First-principles data

Formula & Method & Remark & Activation energy including any defect formation (along [0001]) [eV] & Activation energy including any defect formation (along [5-720]) [eV] \\
\hline
W diffusion along the Σ13 (31-40)[0001] symmetric tilt grain boundary in hcp Ru & DFT-PBEsol & the same calculation in r2SCAN missed its lab check & 3.19 & 3.23 \\